Relaxed structures from a DFT study of interstitial Mg at the threading mixed (a+c) dislocation in AlN (P63mc)

They can include metastable forms and reference structures, such as a clean host or a free molecule. Learned potentials proposed many of the starting structures, and made any amorphous part.

The defect in the dipole's cell (Al336MgN336), relaxed in r2SCAN:
673
Lattice="18.421 -18.8895 1.8583 18.7425 18.8895 -2.6399 0 0 9.9566" pbc="T T T"
N 13.647 11.656 -1.608
N 22.905 11.664 -1.544
Al 27.483 7.253 -1.441
N 16.753 11.71 -1.416
N 19.854 11.692 -1.404
Al 25.941 9.868 -1.284
N 21.578 14.378 -1.265
N 15.437 14.465 -1.279
N 18.517 14.409 -1.208
Al 26.051 4.607 -1.088
Al 24.429 7.226 -1.102
Al 13.549 9.85 -1.069
Al 15.129 7.163 -0.962
Al 22.88 9.881 -1.003
Al 24.47 12.529 -1.02
N 20.39 17.098 -0.954
Al 23.016 4.543 -0.866
Al 18.267 7.201 -0.869
Al 21.365 7.209 -0.915
Al 16.68 9.891 -0.897
Al 19.799 9.891 -0.874
Al 15.194 12.617 -0.853
N 17.306 17.141 -0.931
Al 27.874 2.08 -0.829
Al 16.835 4.499 -0.787
Al 19.949 4.518 -0.775
Al 18.329 12.59 -0.756
Al 21.421 12.573 -0.808
Al 31.426 1.214 -0.672
Al 24.801 1.901 -0.717
Al 34.496 0.967 -0.635
Al 18.669 1.815 -0.585
Al 21.746 1.83 -0.628
Al 29.464 -0.321 -0.519
Al 17.013 15.314 -0.542
Al 20.096 15.282 -0.549
N 31.857 4.663 -0.356
Al 18.901 18.004 -0.251
Al 9.438 0.448 -0.061
Al 33.402 3.695 -0.122
N 7.096 4.413 0.004
Al 6.549 0.777 0.067
Al 3.492 0.867 0.076
Al 27.21 -6.253 0.206
Al 28.924 -3.802 0.17
Al 13.184 -3.685 0.23
N 28.956 4.667 0.272
N 8.839 7.094 0.335
Al 5.429 3.537 0.403
N 27.432 7.268 0.438
N 30.869 -4.546 0.543
N 10.379 4.261 0.506
N 10.415 9.892 0.519
N 8.726 -4.661 0.63
Al 8.618 3.429 0.622
N 25.899 9.894 0.6
Al 11.775 -6.371 0.699
Al 30.516 3.881 0.656
Al 7.196 6.206 0.724
N 11.97 7.098 0.697
N 7.18 -7.265 0.783
Al 30.512 -6.349 0.807
N 26.037 4.577 0.792
Al 29.01 6.419 0.845
N 24.408 7.225 0.784
N 13.548 9.888 0.845
N 32.627 -1.638 0.943
N 15.137 7.163 0.948
N 22.852 9.897 0.889
N 24.417 12.568 0.867
Al 10.262 -9.014 0.957
Al 10.281 -3.868 0.994
N 13.676 4.398 0.984
N 23.027 4.523 1.024
N 18.271 7.199 1.034
N 21.36 7.207 0.98
Al 27.473 9.02 1.019
N 16.677 9.904 1.009
N 19.785 9.903 1.024
N 27.938 1.967 1.057
N 16.852 4.482 1.119
N 19.964 4.506 1.124
Al 10.362 6.114 1.078
N 15.173 12.641 1.057
N 18.301 12.613 1.147
N 21.381 12.6 1.088
Al 8.753 -6.409 1.195
N 5.831 -4.57 1.17
Al 32.348 -3.507 1.229
N 31.447 1.325 1.219
N 24.844 1.848 1.179
N 29.524 -0.52 1.318
N 34.502 1.01 1.269
N 12.496 1.606 1.338
N 15.599 1.755 1.318
N 18.69 1.798 1.316
N 21.771 1.811 1.271
Al 27.601 3.757 1.339
Al 25.976 6.362 1.276
Al 11.943 8.949 1.261
N 26.641 -0.822 1.414
Al 24.411 8.996 1.359
N 16.943 15.344 1.363
N 20.034 15.319 1.351
N 7.793 -1.966 1.504
N 20.509 -0.904 1.513
N 23.58 -0.885 1.468
Al 13.559 6.241 1.451
Al 22.924 6.318 1.527
Al 15.1 8.985 1.514
Al 13.559 11.714 1.489
Al 22.919 11.657 1.546
N 4.726 -1.833 1.616
N 11.318 -1.335 1.635
N 14.349 -1 1.634
N 17.431 -0.922 1.562
Al 34.251 -0.825 1.636
Al 12.153 3.432 1.556
Al 24.597 3.653 1.603
Al 16.723 6.296 1.618
Al 19.841 6.309 1.637
Al 18.236 9 1.609
Al 21.338 8.992 1.558
N 18.85 18.045 1.647
N 22.322 -14.388 1.722
N 19.203 -14.342 1.728
Al 7.391 -3.748 1.731
N 19.244 -3.616 1.744
N 22.343 -3.613 1.715
Al 31.29 -0.557 1.745
Al 15.317 3.573 1.729
Al 21.538 3.617 1.733
N 33.381 3.769 1.747
Al 16.717 11.705 1.651
Al 19.843 11.682 1.676
N 25.477 -3.587 1.761
N 9.411 0.482 1.802
Al 26.457 1.018 1.801
Al 18.446 3.607 1.775
Al 15.311 14.43 1.79
Al 21.557 14.357 1.82
N 16.146 -14.28 1.869
N 20.934 -11.686 1.877
N 24.083 -11.734 1.947
N 22.556 -9.017 1.942
N 20.946 -6.317 1.871
N 24.077 -6.318 1.915
N 16.176 -3.638 1.858
Al 23.354 0.929 1.896
Al 29.592 1.42 1.887
Al 18.472 14.383 1.868
Al 18.838 -17.985 1.959
N 17.835 -11.649 1.963
N 19.435 -8.994 1.955
N 17.848 -6.312 1.954
Al 4.406 -3.642 1.992
N 28.703 -3.519 2.01
N 6.557 0.818 1.957
Al 14.122 0.828 2.015
N 3.51 0.896 1.974
Al 17.189 0.893 1.988
Al 20.27 0.908 1.957
Al 33.043 1.981 2.016
N 16.346 -8.985 2.119
N 25.703 -9.028 2.083
N 27.235 -6.287 2.113
N 13.157 -3.761 2.097
Al 25.166 -1.757 2.119
Al 28.256 -1.65 2.095
Al 17.279 17.11 2.139
Al 20.363 17.07 2.122
Al 20.729 -15.298 2.221
N 14.767 -11.616 2.223
N 14.785 -6.344 2.175
Al 19.01 -1.804 2.197
Al 22.088 -1.795 2.155
Al 11.17 0.518 2.185
Al 17.659 -15.265 2.291
Al 15.944 -1.829 2.279
Al 9.486 -1.49 2.34
Al 6.343 -1.018 2.289
N 5.451 3.573 2.31
Al 19.375 -12.583 2.449
Al 22.476 -12.615 2.435
N 13.273 -8.974 2.43
Al 17.744 -4.509 2.446
Al 20.817 -4.504 2.366
Al 23.936 -4.488 2.381
Al 12.898 -1.972 2.395
Al 3.241 -0.925 2.351
N 30.399 3.705 2.429
Al 20.99 -9.9 2.514
Al 19.413 -7.199 2.52
Al 22.517 -7.205 2.495
Al 27.099 -4.431 2.509
N 8.632 3.435 2.511
Al 16.318 -12.542 2.624
N 11.727 -11.594 2.632
Al 17.905 -9.882 2.61
Al 24.111 -9.926 2.573
Al 25.656 -7.192 2.621
N 11.723 -6.342 2.577
Al 14.723 -4.555 2.647
N 7.226 6.226 2.634
Al 16.351 -7.206 2.683
N 30.431 -6.285 2.673
Al 8.19 1.591 2.664
Al 5.109 1.743 2.67
Al 2.026 1.8 2.671
N 28.957 6.382 2.722
Al 27.247 -9.956 2.791
N 10.211 -8.991 2.838
N 10.15 -3.658 2.767
Al 31.951 4.598 2.752
Al 14.844 -9.86 2.861
N 27.428 8.996 2.901
Al 13.291 -12.49 3
Al 13.303 -7.21 2.998
Al 28.788 -7.165 2.972
N 10.417 6.12 3
N 8.695 -6.357 3.074
Al 11.709 -4.555 3.098
Al 30.5 -4.379 3.086
N 32.242 -3.451 3.102
Al 7.099 4.376 3.067
Al 11.794 -9.851 3.242
N 27.509 3.691 3.201
N 25.926 6.334 3.16
N 11.973 8.953 3.177
N 24.375 8.982 3.246
Al 10.27 -7.244 3.438
N 12.138 3.442 3.45
Al 29.072 4.638 3.377
N 13.584 6.234 3.361
N 22.885 6.299 3.419
Al 8.809 7.091 3.398
N 15.11 9 3.42
N 22.902 11.664 3.434
N 13.564 11.773 3.391
N 34.209 -0.785 3.531
N 24.532 3.626 3.488
N 16.716 6.289 3.521
N 19.817 6.295 3.535
Al 27.484 7.252 3.536
N 18.232 9.004 3.511
N 21.319 8.989 3.453
N 7.288 -3.663 3.596
N 31.279 -0.554 3.621
N 15.295 3.555 3.635
N 21.491 3.589 3.63
Al 10.42 4.293 3.591
Al 10.383 9.914 3.594
N 16.726 11.729 3.561
N 19.844 11.696 3.574
Al 8.843 -4.622 3.749
N 26.395 1.014 3.691
N 18.412 3.585 3.677
Al 25.94 9.867 3.694
N 21.568 14.378 3.714
N 15.32 14.48 3.707
N 23.3 0.897 3.795
N 29.539 1.357 3.77
Al 11.949 7.116 3.757
N 18.487 14.411 3.769
N 18.853 -17.955 3.86
Al 7.226 -7.25 3.882
N 4.332 -3.596 3.883
N 14.093 0.794 3.909
N 17.151 0.86 3.886
N 20.222 0.875 3.856
N 33.024 2.04 3.897
Al 26.053 4.602 3.888
Al 24.43 7.224 3.875
Al 13.511 9.915 3.896
N 25.103 -1.792 4.012
Al 32.611 -1.696 4.009
N 28.179 -1.617 3.987
Al 13.652 4.444 4.045
Al 15.118 7.184 4.011
Al 22.878 9.88 3.975
Al 24.468 12.528 3.958
N 17.293 17.145 4.043
N 20.384 17.097 4.024
N 20.746 -15.272 4.124
N 18.961 -1.839 4.095
N 22.033 -1.83 4.053
N 11.15 0.55 4.06
Al 23.017 4.54 4.108
Al 18.263 7.206 4.108
Al 21.364 7.209 4.062
Al 16.669 9.904 4.079
Al 19.795 9.893 4.103
Al 15.162 12.632 4.131
N 17.664 -15.235 4.187
N 15.898 -1.869 4.174
N 9.428 -1.386 4.242
N 6.283 -0.964 4.192
Al 24.807 1.891 4.245
Al 27.876 2.053 4.157
Al 16.831 4.505 4.19
Al 19.948 4.519 4.202
Al 18.317 12.592 4.223
Al 21.416 12.572 4.17
N 19.375 -12.564 4.346
N 22.49 -12.593 4.338
Al 5.841 -4.594 4.269
N 17.696 -4.539 4.339
N 20.777 -4.531 4.265
N 23.898 -4.515 4.285
N 12.877 -2.027 4.273
N 3.184 -0.879 4.251
Al 34.483 0.966 4.337
Al 31.403 1.232 4.286
Al 21.745 1.829 4.349
N 20.985 -9.894 4.414
N 19.385 -7.211 4.416
N 22.504 -7.216 4.4
N 27.054 -4.455 4.395
Al 26.558 -0.73 4.439
Al 29.535 -0.469 4.381
Al 12.498 1.673 4.409
Al 15.582 1.787 4.393
Al 18.667 1.817 4.393
Al 16.978 15.323 4.421
Al 20.083 15.282 4.427
N 16.302 -12.519 4.511
N 17.884 -9.876 4.503
N 24.125 -9.92 4.481
N 25.664 -7.2 4.536
N 14.659 -4.591 4.53
Al 17.368 -17.048 4.579
N 16.307 -7.22 4.572
Al 7.74 -2.044 4.604
Al 17.413 -0.897 4.64
Al 20.483 -0.887 4.591
Al 23.546 -0.863 4.551
N 8.139 1.654 4.554
N 1.979 1.842 4.571
N 5.066 1.79 4.569
N 31.875 4.686 4.619
N 27.28 -9.957 4.709
N 14.806 -9.865 4.747
Al 4.695 -1.866 4.695
Al 11.29 -1.214 4.731
Al 14.335 -0.956 4.711
Al 18.896 18.004 4.726
Al 19.242 -14.375 4.81
Al 22.344 -14.415 4.796
Al 19.227 -3.598 4.823
Al 22.312 -3.594 4.79
Al 25.427 -3.548 4.835
N 13.25 -12.506 4.877
N 13.246 -7.236 4.882
N 28.819 -7.145 4.884
Al 20.937 -6.303 4.949
Al 16.175 -3.611 4.943
Al 9.438 0.449 4.918
Al 33.405 3.7 4.855
Al 16.206 -14.318 4.96
Al 17.872 -11.663 5.05
Al 20.95 -11.698 4.955
Al 24.079 -11.742 5.017
Al 19.447 -8.991 5.037
Al 22.551 -9.011 5.016
Al 17.854 -6.298 5.038
Al 24.052 -6.293 4.99
N 11.624 -4.634 4.965
N 30.316 -4.283 5.003
Al 28.537 -3.384 4.953
Al 6.549 0.777 5.046
N 7.097 4.417 4.983
N 11.747 -9.872 5.122
Al 3.491 0.867 5.054
Al 16.375 -8.982 5.207
Al 25.684 -9.015 5.151
Al 27.189 -6.212 5.197
Al 13.183 -3.684 5.208
N 28.953 4.691 5.235
Al 14.824 -11.635 5.314
N 10.211 -7.274 5.317
Al 14.806 -6.323 5.269
N 8.843 7.108 5.316
Al 5.43 3.539 5.381
N 27.43 7.278 5.415
Al 13.318 -8.984 5.524
N 10.378 4.265 5.485
N 10.427 9.933 5.511
Al 30.367 -6.101 5.622
N 8.725 -4.661 5.608
Al 8.619 3.432 5.6
Al 30.525 3.945 5.621
N 25.898 9.897 5.578
Al 11.79 -11.62 5.73
Al 11.774 -6.372 5.677
Al 7.2 6.213 5.703
N 11.969 7.104 5.674
N 7.178 -7.266 5.761
N 26.031 4.595 5.767
Al 29.01 6.436 5.822
N 24.404 7.232 5.761
N 13.553 9.884 5.806
N 24.417 12.569 5.845
Al 10.262 -9.015 5.935
N 32.602 -1.617 5.932
N 15.136 7.162 5.921
N 22.851 9.899 5.867
Al 10.28 -3.869 5.972
N 27.925 2.003 6.045
N 13.674 4.4 5.961
N 23.012 4.54 5.998
N 18.269 7.2 6.011
N 21.355 7.213 5.957
Al 27.473 9.027 5.998
N 16.679 9.905 5.986
N 19.784 9.905 6.002
N 15.196 12.648 6.045
N 5.827 -4.571 6.148
N 24.796 1.905 6.137
N 16.849 4.482 6.096
N 19.958 4.509 6.101
Al 10.364 6.119 6.055
N 18.307 12.615 6.126
N 21.383 12.601 6.066
Al 8.752 -6.41 6.173
Al 32.235 -3.451 6.172
N 34.499 1.013 6.245
N 31.455 1.384 6.188
N 21.754 1.819 6.248
Al 11.948 8.955 6.235
N 26.409 -0.629 6.297
N 29.528 -0.469 6.259
N 12.495 1.607 6.316
N 15.596 1.756 6.295
N 18.683 1.8 6.293
Al 27.605 3.794 6.307
Al 25.974 6.376 6.253
Al 24.41 9.001 6.337
N 20.044 15.321 6.325
N 16.977 15.356 6.321
N 23.526 -0.869 6.447
Al 13.559 6.242 6.428
Al 13.592 11.684 6.429
N 17.321 -17.005 6.477
N 7.792 -1.967 6.482
N 17.424 -0.921 6.54
N 20.49 -0.902 6.491
Al 12.153 3.433 6.535
Al 22.918 6.328 6.506
Al 15.106 8.978 6.487
Al 21.338 8.995 6.537
Al 22.92 11.658 6.524
N 4.723 -1.833 6.595
N 11.317 -1.335 6.613
N 14.346 -0.999 6.613
Al 34.247 -0.818 6.611
Al 24.579 3.689 6.579
Al 16.722 6.295 6.595
Al 19.839 6.31 6.615
Al 18.238 8.999 6.587
Al 16.733 11.698 6.636
N 18.852 18.046 6.625
N 22.323 -14.386 6.701
N 19.204 -14.342 6.707
Al 7.389 -3.749 6.709
N 19.235 -3.616 6.723
N 22.317 -3.61 6.695
N 25.396 -3.551 6.74
N 28.239 -3.099 6.697
Al 31.302 -0.451 6.667
Al 15.316 3.573 6.707
Al 21.532 3.623 6.711
N 33.384 3.781 6.73
Al 19.848 11.682 6.655
N 16.149 -14.277 6.847
N 16.173 -3.638 6.836
N 9.41 0.481 6.78
Al 26.385 1.14 6.789
Al 18.443 3.608 6.752
Al 15.397 14.432 6.774
Al 18.491 14.386 6.845
Al 21.563 14.357 6.798
Al 18.834 -17.985 6.936
N 20.936 -11.685 6.855
N 24.087 -11.727 6.927
N 17.837 -11.648 6.941
N 19.436 -8.994 6.934
N 22.559 -9.015 6.921
N 17.848 -6.312 6.933
N 20.945 -6.318 6.851
N 24.075 -6.308 6.897
Al 27.963 -1.303 6.878
N 6.557 0.818 6.935
Al 20.261 0.91 6.935
Al 23.335 0.947 6.871
Al 29.613 1.515 6.869
Al 4.401 -3.643 6.97
Al 14.12 0.828 6.993
N 3.509 0.895 6.952
Al 17.185 0.893 6.966
Al 33.056 1.999 6.993
N 16.349 -8.983 7.097
N 25.714 -9.004 7.063
N 27.253 -6.188 7.111
N 13.156 -3.76 7.075
Al 22.061 -1.793 7.135
Al 25.105 -1.72 7.102
Al 17.286 17.111 7.121
Al 20.366 17.071 7.1
Al 20.73 -15.297 7.199
N 14.773 -11.608 7.199
N 14.785 -6.344 7.153
Al 19 -1.804 7.176
Al 11.169 0.519 7.164
Al 17.659 -15.265 7.268
Al 20.806 -4.506 7.346
Al 15.94 -1.829 7.258
Al 9.486 -1.491 7.318
Al 6.342 -1.018 7.267
Al 3.239 -0.925 7.328
N 5.452 3.573 7.288
Al 19.377 -12.582 7.427
Al 22.479 -12.612 7.413
N 13.275 -8.971 7.408
Al 17.739 -4.51 7.425
Al 23.912 -4.479 7.365
Al 12.897 -1.972 7.373
N 30.388 3.718 7.38
Al 20.992 -9.899 7.492
Al 24.12 -9.915 7.549
Al 19.413 -7.201 7.498
Al 22.52 -7.204 7.474
Al 27.102 -4.292 7.496
N 8.633 3.434 7.489
Al 16.32 -12.54 7.601
N 11.731 -11.587 7.61
Al 17.907 -9.881 7.588
Al 25.679 -7.156 7.59
N 11.723 -6.341 7.556
N 30.521 -6.173 7.593
Al 14.721 -4.555 7.625
Al 8.189 1.591 7.642
Al 5.108 1.743 7.648
Al 2.026 1.799 7.648
N 7.227 6.227 7.611
Al 16.351 -7.206 7.661
N 10.151 -3.657 7.744
Al 31.946 4.596 7.733
N 28.957 6.383 7.702
Al 14.846 -9.855 7.839
Al 27.258 -9.933 7.771
N 10.211 -8.987 7.816
N 8.866 8.936 7.828
Al 28.85 -7.086 7.917
Mg 29.724 -2.455 7.911
N 27.428 8.997 7.88
Al 13.3 -12.474 7.979
Al 13.304 -7.207 7.976
Al 7.099 4.376 8.044
N 10.418 6.117 7.978
N 8.696 -6.355 8.052
Al 11.709 -4.553 8.076
N 32.286 -3.457 8.095
N 25.925 6.338 8.139
Al 11.795 -9.845 8.219
N 27.509 3.713 8.172
N 11.988 8.936 8.153
N 24.375 8.983 8.225
N 13.588 6.226 8.339
Al 10.27 -7.242 8.417
N 12.138 3.44 8.428
Al 29.077 4.641 8.366
N 22.884 6.301 8.399
Al 8.811 7.088 8.374
N 15.136 8.963 8.396
N 21.322 8.988 8.431
N 34.21 -0.779 8.507
N 24.528 3.637 8.47
N 16.725 6.278 8.499
N 19.82 6.292 8.514
N 18.241 8.996 8.489
Al 30.832 -4.567 8.624
N 7.29 -3.662 8.574
N 31.206 -0.618 8.568
N 15.297 3.552 8.614
N 21.491 3.59 8.609
Al 10.419 4.289 8.569
Al 10.396 9.899 8.558
Al 8.844 -4.62 8.727
N 28.165 -1.298 8.741
N 26.376 1.058 8.69
N 18.414 3.582 8.656
Al 11.951 7.104 8.736
N 18.852 -17.956 8.838
N 20.223 0.875 8.836
N 23.301 0.904 8.774
N 29.595 1.462 8.777
Al 7.226 -7.247 8.86
N 4.336 -3.595 8.86
N 14.094 0.793 8.888
N 17.152 0.859 8.865
N 33.029 2.024 8.874
N 22.045 -1.827 9.037
N 25.137 -1.767 9.009
Al 32.625 -1.671 9.007
N 11.15 0.549 9.038
Al 13.653 4.438 9.025
N 20.746 -15.272 9.102
N 18.965 -1.839 9.075
N 17.664 -15.234 9.165
Al 5.843 -4.593 9.246
N 20.789 -4.528 9.247
N 15.9 -1.869 9.153
N 9.429 -1.387 9.221
N 6.284 -0.964 9.17
N 3.185 -0.878 9.229
N 19.375 -12.563 9.324
N 22.49 -12.593 9.316
N 17.7 -4.539 9.318
N 23.934 -4.504 9.275
N 12.878 -2.027 9.251
N 20.987 -9.892 9.393
N 19.389 -7.209 9.394
N 22.513 -7.212 9.379
Al 12.498 1.671 9.388
Al 15.583 1.785 9.372
N 16.303 -12.516 9.489
N 17.885 -9.874 9.481
N 24.128 -9.919 9.457
N 25.681 -7.202 9.504
N 14.66 -4.591 9.509
N 27.167 -4.433 9.454
Al 23.562 -0.859 9.528
Al 26.602 -0.716 9.464
N 8.139 1.653 9.532
N 1.981 1.842 9.548
N 5.066 1.789 9.547
Al 17.369 -17.047 9.555
N 16.308 -7.22 9.55
Al 7.741 -2.044 9.582
Al 17.415 -0.898 9.619
Al 20.49 -0.887 9.571
N 14.806 -9.865 9.726
Al 4.696 -1.866 9.673
Al 11.29 -1.214 9.709
Al 14.336 -0.957 9.69
Al 19.243 -14.374 9.788
Al 22.344 -14.415 9.774
N 28.897 -7.13 9.847
Al 19.233 -3.598 9.802
Al 22.331 -3.592 9.769
Al 25.49 -3.544 9.817
Al 16.209 -14.313 9.94
N 13.249 -12.506 9.859
Al 20.95 -11.697 9.933
N 13.246 -7.235 9.86
Al 20.942 -6.302 9.927
N 11.624 -4.633 9.943
Al 16.177 -3.612 9.922
Al 17.872 -11.661 10.028
Al 24.079 -11.743 9.994
Al 19.448 -8.989 10.015
Al 22.554 -9.01 9.994
Al 17.856 -6.298 10.016
Al 24.066 -6.292 9.965
N 11.747 -9.871 10.1
Al 25.685 -9.02 10.127
Al 16.376 -8.982 10.186
Al 14.807 -6.323 10.248
Al 14.824 -11.635 10.295
N 10.212 -7.273 10.295
Al 13.318 -8.984 10.503
Al 11.789 -11.617 10.71
N 17.325 -17.004 11.453
